First-principles data

| Compound | Symmetry | Case | Theory | Remark | Result |
|---|---|---|---|---|---|
| 1T-hafnium(IV) sulfide | P3̄m1 | point defect Feᵢ, dopant-favourable growth limit, μ_Fe − μ_Fe(elemental) = 0 eV | r2SCAN+rVV10 with HSE06 band edges | a lower state may be missing; not checked against measurements | formation energy at the VBM for charge state +3 -2.23 eV; formation energy at the VBM for charge state +2 -2.14 eV; formation energy at the VBM for charge state +1 -1.01 eV; formation energy at the VBM for charge state 0 0.36 eV; ΔHf (EF = E_VBM + Eg/2) -0.29 eV |
| Lu-doped polar orthorhombic HfO₂ (Pca2₁) with Lu on 6.25% of cation sites and charge-compensating vacancies on 1.56% of O sites | - | (001)-oriented film at 0% epitaxial strain, biaxial, one Hf₃₀Lu₂O₆₃ special quasirandom structure, uniform switching through the t-phase | r2SCAN+rVV10 | not checked against measurements | activation barrier for ferroelectric switching 70.1 meV per formula unit; energy difference between the reversed and initial states at fixed dopant positions 11.7 meV per formula unit; ½ΔP on switching, c-axis component 49.8 μC cm⁻² |
| amorphous Hf2Si2O5N2 | - | reaction Hf-O + NH3 → Hf-NH2 + H-O of one molecule with one Hf-O bond, mean over 3 typical bonds | rev-vdW-DF2 on r2SCAN+rVV10 geometries | the same calculation in r2SCAN+rVV10 missed its lab check on reaction energies; a learned potential made the glass; the search is unsure in glasses with a metal; at some sites the attacked bond doesn't fully break | ΔE_rxn (vs. free molecule + empty glass, negative = favourable) 1.27 eV |
| normal Si–Si bond plus 2 extra H atoms near the interface of SiO₂ with Si₀.₇₅Ge₀.₂₅(001) pseudomorphically strained to Si | - | located in Si₀.₇₅Ge₀.₂₅, interface 1 at a distance of 1.6 Å | HSE | one site in one model; one charge is only metastable; the defect moves or rebonds away from this site; its depth differs with its charge; this method missed its lab check | (+2/+1) charge transition level above the VBM of Si₀.₇₅Ge₀.₂₅ -0.79 eV |
| InP | F-43m | Te on P's site at the P core of the 90° Shockley partial, Burgers vector 1/6⟨112⟩, line along ⟨110⟩, glide plane (111), core structure: glide set, with the double-period reconstruction, one defect per 16.7 Å of line | r²SCAN | this method missed its lab check in Si; only the best place tried, as it's hardly bound or is repelled; includes the potential of a charged line, which depends on the cell | defect–dislocation binding energy for q = +1, positive for attraction -0.01 eV |
| 4H-carborundum | - | nearest-neighbor B_C–Mg_Si pair, quasi-cubic (k) C and Si sites, total magnetic moment 0 μ_B for q = -1 and 1 μ_B for q = -2, metastable configuration for q = -1 | DD-r2SCAN + one-dimensional multiphonon theory with HSE06 coupling | other routes probably dominate; such values missed their lab check badly, and real capture can be far faster | direct multiphonon electron capture cross-section at 300 K, charge state -1 7e-22 cm² |
| trinickel aluminide | Pm3̄m | L1_2 structure, uniaxial tension along [111], all other stress components relaxed | r²SCAN | - | tensile Cauchy stress σ at a strain of 1% 3.60 GPa; tensile Cauchy stress σ at a strain of 2.5% 8.60 GPa; tensile Cauchy stress σ at a strain of 5% 16.0 GPa; tensile Cauchy stress σ at a strain of 7.5% 22.0 GPa; tensile Cauchy stress σ at a strain of 10% 26.9 GPa |
| zinc-blende BP | F-43m | As on B's site, neutral | HSE06 (partly with r2SCAN force constants) + T-matrix | not checked against measurements; rough, as its electronic state depends on the k-points; the force constants are rough | lowest frequency of resonant phonon scattering, identified from phase shifts, sharp or broad 3.4 THz |